Computed values

Task: estimate the PET-OMAD-S+D3(BJ) (machine-learned potential) result for As4S3Te3 (Cm).
Answer: enthalpy of formation -0.1 eV atom⁻¹

Q: What does PET-MAD-S 1.6 (machine-learned potential) give for tetragonal AlLa2Mg (#123) (remark: doubtful: it relaxed to a cell whose proportions differ from the given one's by over 8%)?
A: The enthalpy of formation is -0.3 eV atom⁻¹.